Calculated properties

formula & symmetry & system & theory & remark & result \\
\hline
the 180° domain wall on (21-30) in wurtzite ZnSe & - & an IDB* with a kink every 2½ cells, whose step moves those kinks, at -3% biaxial strain across the polar axis & HSE06 on r2SCAN+rVV10 geometries & not checked against measurements; small changes of the gap are unreliable & calculated band gap (of a single domain, on the supercell's k-mesh) 2.36 eV; calculated band gap (with the walls, on the supercell's k-mesh) 2.43 eV; valence band maximum relative to that of a single domain -0.01 eV; conduction band minimum relative to that of a single domain 0.06 eV \\
a-InGaZnO (In:Ga:Zn = 2:2:1) & - & O atom (bonded to 2 In, 1 Ga and 1 Zn; 2.36 Å from the defect) at interstitial H (charge +1; as a hydroxyl; nearest metals Zn at 2.3 Å, In at 2.5 Å, Zn at 2.6 Å, In at 2.6 Å and In at 2.8 Å) & LAK on r2SCAN geometries & such values missed their lab check; a learned potential made the glass & C_Q (e²qQ/h) of ¹⁷O 1.37 MHz \\
amorphous In-Ga-Zn oxide (In:Ga:Zn = 3:1:2) & - & Zn atom (neighbours O at 2.02, 2.06, 2.09, 2.17 and 2.19 Å; H at 1.92 Å; nearest metal Ga at 2.84 Å; 1.92 Å from the defect) at interstitial H (charge 0; as H on metal; nearest metals Zn at 1.9 Å, In at 2.0 Å, Ga at 2.6 Å, In at 2.9 Å and Zn at 3.0 Å) & HSE06 on r2SCAN geometries & a learned potential made the glass; the structure isn't a minimum in HSE06; the isotropic part lacks core polarization; this form is never the stable one in HSE06 & ⁶⁷Zn isotropic hf coupling -39.2 MHz; principal value of A(⁶⁷Zn) with the smallest magnitude -28.5 MHz; ⁶⁷Zn hyperfine coupling Ayy (intermediate-magnitude principal value) -40.6 MHz; ⁶⁷Zn hyperfine principal value (largest in magnitude) -48.5 MHz \\
5-layer stack of WS2 in AbA BcB CbC BaB AcA stacking & - & sites labeled bottom to top, uppercase for anions and lowercase for cations & HSE06 on r2SCAN+rVV10 geometries & not checked against measurements & calculated band gap 1.66 eV \\
fluorine incorporated in place of oxygen in a low-density amorphous InGaZnO₄ network (mass density 4.75 g/cm³) & - & O position, pre-defect bond distances (Å): 1.88 (Ga), 2.10 (In), 2.22 (In), 2.47 (Zn) & HSE06 (relaxed in HSE06) & a learned potential made the glass; not checked against measurements; one site in one model; may include the glass's own relaxation & (+/−) thermodynamic transition level below the conduction band edge -0.32 eV \\
α-cristobalite SiO₂(101) with single silanols (one OH per surface Si) at 4.9 per nm² & - & reaction O-TaCl4* + SiH4 → O-TaHCl3* + SiH3Cl (ligand swap with a co-reactant; following O-H* + TaCl5 → O-TaCl4* + HCl; the grafted Ta is bonded to one O and one OH of the surface), 1.63 nm² supercell & rev-vdW-DF2//r2SCAN+rVV10 & not checked against measurements & E_ads before reaction (negative = bound) -0.26 eV; reaction energy ΔE, separated reactants → separated products 0.58 eV; overall reaction energy at the best site found, separated reactants to separated products 0.49 eV; reaction energy to the adsorbed product state, referenced to the separated reactants, before desorption 0.28 eV; energy required to desorb the gaseous product 0.29 eV \\
Ir (iridium) & Fm3̄m & Cd_Ir at the unstable stacking fault along the 1/6[112̄] slip path on (111) & r2SCAN & - & QTAIM charge of Cd in the site adjacent to the fault plane 0.61 e; d_min(Cd–X) at the site nearest the fault plane, X = any neighboring atom 2.725 Å; Bader charge of Cd far from the fault 0.62 e; distance between Cd and its closest neighboring atom, far from the fault 2.761 Å; relaxation volume at a bulk-like site far from the fault plane 3.9 Å3 \\
an extra Co atom in amorphous InGaZnO4 & - & charge +3, Fermi level at mid-gap, mean over cells' lowest sites & HSE06 on r2SCAN geometries & not checked against measurements; a learned potential made the glass & solution energy relative to a free Co atom -6.00 eV \\
TiN(111), with a full layer of O in the places of the next N, and H on one O in three & - & reaction Mo(MeCp)(CO)2(NO) → Mo(MeCp)(CO)(NO)* + CO (Mo(MeCp)(CO)2(NO) = dicarbonyl(methylcyclopentadienyl)(nitrosyl)molybdenum), 0.93 nm² cell, gas at 10 Pa & transition-state theory on r2SCAN+rVV10 & this method missed its lab check on sticking probabilities; with estimated vibrations & log10 of the frequency factor for reaction of the adsorbed molecule in s⁻¹ at 250 °C 12.3; log k (base 10, k in s⁻¹) for the surface reaction from the adsorbed state at 250 °C -4.3 \\
adsorbed PF₃ on Pt(111) & - & - & detailed balance with unit sticking on rev-vdW-DF2 & this method missed its lab check on binding energies & common logarithm of the desorption rate coefficient k_des in s⁻¹ at 200 °C -0.9; common logarithm of the desorption rate coefficient k_des in s⁻¹ at 300 °C 2.1; common logarithm of the desorption rate coefficient k_des in s⁻¹ at 400 °C 4.2 \\
clean C54-TiSi₂(001) surface & - & reaction Hf(NMe2)4 → C8H23HfN4* + H* (by C-H scission; Hf(NMe2)4 = tetrakis(dimethylamido)hafnium) at a full inhibitor layer of bis(dimethylamino)dimethylsilane (bound by SiMe2(NMe2)2 → SiC4H12N* + C2H6N*; 1.3 per nm²), surface cell area 1.57 nm² & optB88-vdW//r2SCAN+rVV10 & not checked against measurements; the slab has a lower form & transition-state level, with the zero of energy at the separated reactants 0.70 eV; energy barrier with respect to the adsorbed state 1.58 eV; change in transition-state energy on inhibition, inhibited minus uninhibited, most favourable site on each surface 3.00 eV \\
gaseous Ir(C2H4)⁻ & - & anion of: (ethylene)iridium & ωB97M-V//ωB97X-D3(BJ) & a ground state's spin is unsure; spin-contaminated & spin multiplicity of the ground state 1 \\